Computed values

crystal  symmetry  system  functional  remark  result
triclinic H<sub>2</sub>InAsO<sub>5</sub>  P-1, triclinic  Cd<sub>In</sub> defect, substitution level 1/4  HSE  -  energy of substitution 3.39 eV
rhombohedral Ge<sub>5</sub>Si<sub>4</sub>C  R3m, rhombohedral  -  r²SCAN  -  DOS near E<sub>F</sub> (about ±0.2 eV) 0.049 states/eV per atom
tetragonal K<sub>2</sub>NaScF<sub>6</sub>  I4/m, tetragonal  (100) facet, 8.9 Å thick film  HSE12s  -  ionization energy 8.68 eV
orthorhombic Mn<sub>3</sub>Ir<sub>5</sub>  Cmmm, orthorhombic  Cu<sub>Mn</sub> defect (next to 10 Ir and 2 Mn), substitution level 1/12  GGA-PBEsol  doubtful: the cells may be in different spin or electronic states, so their differences needn't come from the stated change  energy of substitution 2.25 eV